Within r2SCAN+rVV10, Lu2SiI2 in R-3m is found to have a computed band gap of the free-standing monolayer of 0.26 eV.